Simulation summary

GaSb0.4375As0.5625/Ga0.5625In0.4375As interface on a (001) InP substrate / HSE06 with spin–orbit coupling / electron barrier from the first layer into the second -0.392 eV / hole barrier from the first layer into the second 0.329 eV / calculated first layer's gap 0.690 eV / calculated second layer's gap 0.627 eV
ZnS0.25Se0.6875Te0.0625/ZnSe0.875S0.125 interface on a (001) GaAs substrate / HSE06 with spin–orbit coupling / electron barrier from the first layer into the second -0.009 eV / hole barrier from the first layer into the second 0.120 eV / calculated first layer's gap 2.251 eV / calculated second layer's gap 2.362 eV
Si0.8125Ge0.1875/Si0.5Ge0.5 on Si0.5Ge0.5(001) / HSE06 with spin–orbit coupling / electron barrier from the first layer into the second 0.295 eV / hole barrier from the first layer into the second -0.176 eV / calculated first layer's gap 0.849 eV / calculated second layer's gap 0.968 eV
In0.3125Al0.3125Ga0.375As/In0.25Ga0.75As on In0.625Ga0.375P(001) / HSE06 with spin–orbit coupling / electron barrier from the first layer into the second -0.289 eV / hole barrier from the first layer into the second -0.144 eV / calculated first layer's gap 1.342 eV / calculated second layer's gap 0.909 eV